DFT results

monoclinic Y2Zr7P10 [#12] was studied in r²SCAN, where its formation energy equals -1.50 eV per atom.

monoclinic Mo3OS5 [#8] was studied in r²SCAN, where its formation energy equals -1.12 eV per atom.

Li2Sn2TeSe2 [R-3m] was studied in r²SCAN+rVV10, where its formation energy equals -0.77 eV per atom.

Within r²SCAN+rVV10, monoclinic Sc4Te5Se [#12] is found to have a formation energy of -1.44 eV per atom.

Within r²SCAN, tetragonal CsTaTeO6 [#91] is found to have a formation energy of -2.17 eV per atom.

Within r²SCAN+rVV10, tetragonal Cu4ZnGa2GeS8 [#111] is found to have a formation energy of -0.63 eV per atom.

tetragonal K2Zn13S14 [#115] was studied in r²SCAN, where its formation energy equals -0.99 eV per atom.

tetragonal ZnBeTe2 [#122] was studied in r²SCAN, where its formation energy equals -0.51 eV per atom.